We ran r²SCAN on the (001) AgClS₃Sb₂ surface (P2₁/m, No. 11) and found that its surface formation energy is 0.17 J/m2. We ran r2SCAN+rVV10 on the (110) surface of Hg8Cd3MoTe12 (P1) and found that its surface formation energy is 0.31 J/m2. When the (100) surface of orthorhombic ZnSiN2 (Pna21) is calculated with r²SCAN, the surface formation energy is 2.14 J/m2. When the (130) surface of V4SiC2 (Cmcm) is calculated with r²SCAN, the surface formation energy is 2.00 J/m2. We ran r²SCAN on the (11-1) surface of Cu4ZnGe2S7 (Cc) and found that its surface formation energy is 0.39 J/m2. We ran r2SCAN+rVV10 on the (10-17) CTh₂ surface (R-3m, No. 166) and found that its surface formation energy is 1.21 J/m2. When the (100) Co₆InSc₁₂ surface (Im-3, No. 204) is calculated with r²SCAN, the surface formation energy is 1.46 J/m2. We ran r²SCAN on the (102) B₁₅Cu₁₆GaSe₃₂ surface (I-4, No. 82) and found that its surface formation energy is 0.37 J/m2. We ran r2SCAN+rVV10 on the (10-10) BRu surface (P-6m2, No. 187) and found that its surface formation energy is 3.13 J/m2. When the (10-12) BaO₉Si₄ surface (P-6c2, No. 188) is calculated with r²SCAN, the surface formation energy is 1.22 J/m2. When the (331) Ru₂ScTa surface (Fm-3m, No. 225) is calculated with r²SCAN, the surface formation energy is 2.71 J/m2. We ran r²SCAN on the (100) surface of Sm3InS6 (Pnnm) and found that its surface formation energy is 0.75 J/m2. We ran r²SCAN on the (100) MoN₂ surface (Fd-3m, No. 227) and found that its surface formation energy is 0.81 J/m2. When the (001) KLaS₄Si surface (P2₁, No. 4) is calculated with r²SCAN, the surface formation energy is 0.16 J/m2. We ran r2SCAN+rVV10 on the (110) AlGa₂N₃ surface (Cmc2₁, No. 36) and found that its surface formation energy is 2.33 J/m2. We ran r²SCAN on the (21-31) In₂Pd₃Sr surface (P6/mmm, No. 191) and found that its surface formation energy is 1.10 J/m2. We ran r²SCAN on the (301) Al₁₂Ca surface (I4/mmm, No. 139) and found that its surface formation energy is 0.94 J/m2. We ran r2SCAN+rVV10 on the (010) Bi₄PbS₇ surface (Cm, No. 8) and found that its surface formation energy is 0.60 J/m2. When the (010) GdZn₂ surface (Imma, No. 74) is calculated with r²SCAN, the surface formation energy is 1.18 J/m2. When the (10-17) InNaSe₂ surface (R-3m, No. 166) is calculated with r²SCAN, the surface formation energy is 0.35 J/m2. We ran r2SCAN+rVV10 on the (01-12) AuSe₂Sn₃ surface (P-3m1, No. 164) and found that its surface formation energy is 0.45 J/m2. We ran r2SCAN+rVV10 on the (100) CdF₆U surface (Fm-3m, No. 225) (remark: may be polar) and found that its surface formation energy is 0.84 J/m2. We ran r2SCAN+rVV10 on the (021) surface of Pb4MnSn11Te16 (Cm) and found that its surface formation energy is 0.34 J/m2. When the (100) orthorhombic AlLuO₃ surface is calculated with r2SCAN+rVV10, the surface formation energy is 2.01 J/m2. When the (211) NZr₂ surface (P4₂/mnm, No. 136) is calculated with r2SCAN+rVV10, the surface formation energy is 2.44 J/m2. When the (21-30) 4H-SZn surface is calculated with r²SCAN, the surface formation energy is 0.56 J/m2. When the (011) Co₃CuDy₃ surface (Cmcm, No. 63) is calculated with r²SCAN, the surface formation energy is 1.45 J/m2. We ran LDA on the (401) surface of ScHf5N4 (C2/m) and found that its surface formation energy is 2.38 J/m2. We ran r²SCAN on the (105) AlPmSi surface (I4₁md, No. 109) and found that its surface formation energy is 1.25 J/m2. We ran r2SCAN+D4 on the (0001) I₂La₂Te surface (R-3m, No. 166) and found that its surface formation energy is 0.08 J/m2. We ran r²SCAN on the (001) CuLa₃N₃ surface (P4/mmm, No. 123) and found that its surface formation energy is 1.01 J/m2. When the (010) surface of Sr3Zn4Ge4 (Immm) is calculated with r2SCAN+rVV10, the surface formation energy is 1.09 J/m2.